## intermediate of the gas-phase silylation Pt(acac)2 + SiHCl3 → Pt(SiCl3)(acac) + Hacac, singlet, whose only reacting bonds are the old Pt-O and the new Pt-Si; Hacac: acetylacetone (enol), acac: acetylacetonate
ωB97X-D3(BJ) results
interatomic distance R(Pt-O) for the bond cleaved during the reaction: 1.99 Å
Mayer bond order of the Pt–O bond broken in the reaction: 0.94
interatomic distance R(H-Si) for the bond cleaved during the reaction: 2.55 Å
Mayer bond order of the H–Si bond broken in the reaction: 0.08
Pt-Si bond distance (bond that forms during the reaction): 2.27 Å
Pt-Si Mayer bond order (bond formed by the reaction): 1.01